crystal, space group, system, functional, result
delta-Ni₂Al₃, "P3̄m1, trigonal", -, DFT (PBE), N(E) within ~0.2 eV of E_F 0.278 states/eV per atom
VTaCSi, "R3m, rhombohedral", -, r2SCAN meta-GGA, N(E) within ~0.2 eV of E_F 0.877 states/eV per atom; mean Fermi speed 3.551 10⁵ m/s
Co₂PdPtCu₄, "P4mm, tetragonal", pressure: 10 GPa, WC, N(E) within ~0.2 eV of E_F 0.701 states/eV per atom; spin polarization ratio near the Fermi energy -47.39 %; highest spin magnetic moment among all atomic sites 1.695 Bohr magnetons
PtMg₂, "Fm3̄m, cubic", -, DFT (PBEsol), N(E) within ~0.2 eV of E_F 0.288 states/eV per atom; mean Fermi speed 9.984 10⁵ m/s; G_VRH 26.57 GPa; polycrystalline Young's modulus (Hill) 71.39 GPa; single-crystal elastic constant C11 119.8 GPa; single-crystal elastic constant C12 54.17 GPa